B adatom on Al(111) by r²SCAN+rVV10 (remark: not checked against measurements; one such structure, met by chance) → E_ads (free-atom reference) after it has entered or rearranged the surface -5.104 eV